Calculated properties

- O vacancy with added F near the amorphous SiO₂/amorphous InGaZnO₄ interface (model 2), 1.3 Å into the amorphous InGaZnO4 from interface 2: HISS (remark: one site in one model; not checked against measurements) detachment energy of fluorine as a free atom when the Fermi level lies at the conduction band edge of amorphous InGaZnO₄ 5.32 eV
- N_O + F near the interface of amorphous Al₂O₃ on amorphous InGaZnO₄, 6.5 Å into the amorphous InGaZnO4 from interface 1: HISS (remark: one site in one model; not checked against measurements) Eb(F) at constant q = -1 (vs. free F atom, Eb > 0 means bound) 2.80 eV, detachment energy of fluorine as a free atom when the Fermi level lies at the conduction band edge of amorphous InGaZnO₄ 3.89 eV